[AM05] Zr3TiSe8 (Cm) (remark: doubtful: the gap is so narrow that the bands may be inverted): directionally averaged hole effective mass (harmonic mean) = 0.245 mₑ